amorphous LaAlO3, reaction La-O + HBr → La-Br + H-O of one molecule with one La-O bond, at one 2.43 Å bond picked as typical, with the attacked La bonded to 8 O, and the leaving O to 4 La at angles of 103°, 105° and 110° to the bond
functional: PBE0-D3(BJ) on r2SCAN+rVV10 geometries
remark: a learned potential made the glass
theoretical gap of the cell at Γ (before the molecule comes): 5.87 eV

hydrogenated amorphous silicon carbide (SiC:H) with 42% H (modelled as Si40C44H60), reaction Si-CH3 + H2S → Si-SH + CH4 of one molecule with one Si-CH3 bond, at one 1.89 Å bond picked as typical, with the attacked Si bonded to 4 C, and the leaving C to 3 H and 1 Si at angles of 111°, 111° and 112° to the bond
functional: PBE0-D3(BJ) on r2SCAN+rVV10 geometries
remark: the glass is a bond-switching model
theoretical gap of the cell at Γ (before the molecule comes): 4.67 eV
theoretical gap of the cell at Γ (with the molecule beside it, before it reacts): 4.69 eV
theoretical gap of the cell at Γ (at the transition state): 3.92 eV
theoretical gap of the cell at Γ (in the product): 4.66 eV

non-crystalline GeO2, reaction Ge-O + CH3OH → Ge-OCH3 + H-O of one molecule with one Ge-O bond, attack at the Ge of one GeO4 unit, 1.76 Å bond taken as typical, leaving O shared by 2 Ge with a bridging angle of 126°
functional: PBE0-D3(BJ) on r2SCAN+rVV10 geometries
remark: a learned potential made the glass
theoretical gap of the cell at Γ (before the molecule comes): 5.71 eV
theoretical gap of the cell at Γ (with the molecule beside it, before it reacts): 5.34 eV

amorphous GeSe2, reaction Se-Se + H2S → Se-SH + H-Se of one molecule with one Se-Se bond, at one 2.36 Å bond picked as typical, with the attacked Se bonded to 1 Ge and 1 Se, and the leaving Se to 1 Se and 1 Ge at an angle of 101° to the bond
functional: PBE0-D3(BJ) on r2SCAN+rVV10 geometries
remark: a learned potential made the glass; the highest of 2 saddles; a higher saddle may lie on the way
theoretical gap of the cell at Γ (at the transition state): 2.33 eV

amorphous SnO2, reaction Sn-O + H2 → Sn-H + H-O of one molecule with one Sn-O bond, at one 1.93 Å bond picked for a low transition state and for a low product, with the attacked Sn bonded to 5 O, and the leaving O to 2 Sn at an angle of 128° to the bond
functional: PBE0-D3(BJ) on r2SCAN+rVV10 geometries
remark: a learned potential made the glass; reducing the cations instead may be far more favourable; the attacked bond doesn't fully break
theoretical gap of the cell at Γ (at the transition state): 2.84 eV
theoretical gap of the cell at Γ (in the product): 2.88 eV

non-crystalline SrTiO3, reaction Ti-O + HCl → Ti-Cl + H-O of one molecule with one Ti-O bond, at one 1.78 Å bond picked for a low product, with the attacked Ti bonded to 4 O, and the leaving O to 1 Ti and 3 Sr at angles of 91°, 107° and 148° to the bond
functional: PBE0-D3(BJ) on r2SCAN+rVV10 geometries
remark: a learned potential made the glass
theoretical gap of the cell at Γ (before the molecule comes): 5.25 eV

non-crystalline As2Se3, reaction As-Se + HF → As-F + H-Se of one molecule with one As-Se bond, attack at the As of one AsSe3 unit, 2.4 Å bond taken as typical, leaving Se shared by 2 As with a bridging angle of 106°
functional: PBE0-D3(BJ) on r2SCAN+rVV10 geometries
remark: a learned potential made the glass
theoretical gap of the cell at Γ (before the molecule comes): 2.72 eV
theoretical gap of the cell at Γ (with the molecule beside it, before it reacts): 2.73 eV
theoretical gap of the cell at Γ (in the product): 2.70 eV

non-crystalline WO3, reaction W-O + HCl → W-Cl + H-O of one molecule with one W-O bond, at one 1.7 Å bond picked for a low transition state, with the attacked W bonded to 5 O, and the leaving O to 1 W
functional: PBE0-D3(BJ) on r2SCAN+rVV10 geometries
remark: a learned potential made the glass; its cells are open ones, with large voids
theoretical gap of the cell at Γ (before the molecule comes): 4.42 eV
theoretical gap of the cell at Γ (with the molecule beside it, before it reacts): 4.41 eV

silicon-rich amorphous SiN:H network in which H makes up 13% of the atoms (Si52N56H16 cell), reaction Si-N + HCl → Si-Cl + H-N of one molecule with one Si-N bond, at one 1.73 Å bond picked as typical, with the attacked Si bonded to 1 H, 2 N and 1 Si, and the leaving N to 3 Si at angles of 108° and 127° to the bond
functional: PBE0-D3(BJ) on r2SCAN+rVV10 geometries
remark: the glass is a bond-switching model
theoretical gap of the cell at Γ (before the molecule comes): 3.99 eV
theoretical gap of the cell at Γ (with the molecule beside it, before it reacts): 3.97 eV

amorphous SiOCN with 11% H (modelled as Si40O40N18C10H14), reaction Si-O + H2S → Si-SH + H-O of one molecule with one Si-O bond, at one 1.61 Å bond picked as typical, with the attacked Si bonded to 2 O, 1 N and 1 C, and the leaving O to 2 Si at an angle of 152° to the bond
functional: PBE0-D3(BJ) on r2SCAN+rVV10 geometries
remark: the glass is a bond-switching model; the attacked bond doesn't fully break
theoretical gap of the cell at Γ (at the transition state): 5.57 eV
theoretical gap of the cell at Γ (in the product): 5.47 eV